First-principles data

Task: estimate the SevenNet-0 (machine-learned potential) result for a neutral K vacancy in K2Na3AuO4 (C2/m) (30-atom cell, from the pure elements).
Answer: formation enthalpy 1.5 eV

Q: What does DFT (r2SCAN) give for CoBaSi(100) (#129) (t_film = 3.9 Å)?
A: The electronic density of states near the Fermi level (within about 0.2 eV) is 0.476 states/eV per atom, the DOS spin polarization near EF is 25.04 % and the maximum local spin moment is 0.040 μB.

Q: What does hybrid DFT (HSE06) give for AlCoAg2S4 (#5)?
A: The net magnetic moment μ is 0.3 μB/atom.

Q: What does r²SCAN+rVV10 give for BiNiAsO5 (#2)?
A: The maximum local spin moment is 1.694 μB.

Task: estimate the r²SCAN+SOC result for Ag substituting for Zr in Co2ZrSi2 (I4/mmm) (1 in 5).
Answer: electronic density of states near the Fermi level (within about 0.4 eV) 0.469 states/eV per atom

Task: estimate the DFT-PBEsol result for Sn3Pd2PtY3 (#189) (remark: without LO-TO splitting).
Answer: highest-frequency Γ mode without LO–TO splitting 184 cm^-1

Q: What does r²SCAN-L give for the neutral He interstitial in RuCr2 (#227) (supercell size: 24 atoms)?
A: The electronic density of states near the Fermi level (within about 0.4 eV) is 0.815 states/eV per atom.

Task: estimate the hybrid DFT (HSE06) result for AuPd2V(11-20) (#160) (t_film = 8.3 Å).
Answer: calculated band-gap energy 0.0 eV

Task: estimate the DFT-PBEsol result for PdSr2O4 (#55).
Answer: softest optical mode frequency at q = 0 (negative if unstable) 74.91 cm^-1

Q: What does PET-MAD-S 1.6 (machine-learned potential) give for a neutral Cu-on-Ge antisite defect in Cu5Ge (#65) (in the germanium-rich limit, using a cell of 36 atoms)?
A: The formation enthalpy is -0.1 eV.

Q: What does hybrid DFT (HSE06) give for VTiZr2N4 (#160)?
A: The electronic density of states near the Fermi level (within about 0.4 eV) is 0.364 states/eV per atom.

Task: estimate the r²SCAN+D3(BJ) result for a N substitutional on O in Al2Ca6O (#12) (site fraction 1/4).
Answer: electronic density of states near the Fermi level (within about 0.4 eV) 0.735 states/eV per atom